| Formula | Symmetry | Case | Method | Quadrupole coupling eQVzz/h of ⁶⁷Zn [MHz] | Net spin on the atom (in its Voronoi cell) [electrons] |
|---|---|---|---|---|---|
| ZnO (zinc oxide) | - | Sn-vacancy pair (Sn_Zn–V_Zn), charge +1, spin 1/2, about C1 symmetry, nucleus: Zn with 4 O at 1.93 to 2.01 Å, 2.01 Å from the atom with the most spin | DD-PBE0 on HSE06 geometries | 17.0 | 0.008 |
| monoclinic InGaZnO4 (indium gallium zinc oxide) | P2/m | Al-F pair (Al_Ga–F_i), Ga and Zn ordered in rows, charge +2, spin 3/2, about C1 symmetry, nucleus: Zn with 4 O at 1.94 to 2.00 Å, 4.23 Å from the atom with the most spin | DD-PBE0 on HSE06 geometries | -6.96 | 0.001 |